Computed values

r2SCAN gives H2HfTe [R3m] a formation energy from the elements of -0.59 eV atom⁻¹.

HSE12s predicts that InGaBAlP4 [Pm] has an atomic volume of 19.2 Å3/atom.

PBEsol on HSE06 bands with spin–orbit coupling predicts that CaBeAsH [P3m1] (remark: doubtful) has a hole mobility at room temperature averaged over x, y and z of 141.8 cm²/(V s) and a basal-plane μp at room temperature of 156.8 cm²/(V s).

r2SCAN predicts that NiTi [P21/m] (+1% uniaxial strain along [100]) has a calculated band gap Eg of 0.00 eV. As measured, unstrained NiTi (martensite, P21/m) has a band gap of 0 eV (metallic, no gap).

HSE06 gives CaNO2Sb [Ima2] (in the unit cell of SrSbNO2) a calculated band gap Eg of 1.32 eV.

rev-vdW-DF2 gives Al2GaIn3N6 [P3m1] an atomic volume of 13.5 Å3/atom.

PET-OMat-S (machine-learned potential) gives Au2MgTa [I4/mmm] an atomic volume of 17.9 Å3/atom.

HSE06 predicts that BrCl3KNa2Tl [Pm] (biaxial ε∥ = -1.5%, (001) plane) (remark: without LO-TO splitting) has a maximum zone-center phonon frequency (no LO-TO splitting) of 171 1/cm.